Computed values

1. tetragonal Zn3Cd3S4Se2 (P-4m2), neutral V_{Zn} (next to 4 S), 24-site supercell, all Δμ = 0 relative to the elemental phases: rev-vdW-DF2 (remark: doubtful: it includes the strain energy of another functional's geometry) E_form 4.00 eV
2. antiperovskite Ba3SnO (Pm-3m): AM05 compression modulus 40 GPa
3. rhombohedral SrLi4As2 (11-20) (R-3m), film 6.6 angstroms in thickness: mBEEF conduction band minimum below the vacuum level 3.08 eV
4. rhombohedral Mg15PTe16 (R3m): DD-r2SCANH calculated largest energy gap near the Fermi level 1.877 eV, calculated E_gap (HOMO-LUMO) 1.877 eV, maximum site-projected spin moment 0.299 μ_B
5. rhombohedral Ni4CaO8 (R-3m), P_{O} (site 2 of 2), doped with 3.12% phosphorus: r²SCAN calculated E_gap (HOMO-LUMO) 0.089 eV
6. Cr3Mn3O8 (C2/m), W substituting for Cr (site 1 of 2), 1 in 6: GGA-PBEsol (remark: not the ground state; doubtful: the moment doesn't fit the electron count, so bands are partly filled on this k-mesh) net spin magnetic moment per cell 40.12 μ_B, maximum site-projected spin moment 3.935 μ_B
7. cubic CoCrTi2 (110) (Fm-3m), film 8.4 angstroms in thickness: vdW-DF-C09 (remark: doubtful: it includes the strain energy of another functional's geometry) surface formation energy 2.87 J/m^2
8. CdSe (Fm-3m), Zr substituting for Cd, 1 in 27: r²SCAN lattice parameter a 5.696 angstrom, mean dopant-site bond length (CN = 6) 2.733 angstrom, atomic volume change ΔΩ/Ω_0 0.547 %
9. triclinic CoNa4O4 (P-1): r2SCAN+rVV10 (remark: not the ground state) maximum site-projected spin moment 3.068 μ_B
10. orthorhombic Cu2Mg2Ca (Cmc2_1): PET-OMAD-S (machine-learned potential) (remark: without LO-TO splitting) highest Γ-point phonon frequency 283 1/cm
11. tetragonal Ni2ScGe2 (100) (I4/mmm), film 5.8 angstroms in thickness: vdW-DF-C09 WF 4.18 eV
12. cubic InMgSrBa (110) (F-43m), film 8.8 angstroms in thickness: MACE-MPA-0 (machine-learned potential) surface formation energy 0.43 J/m^2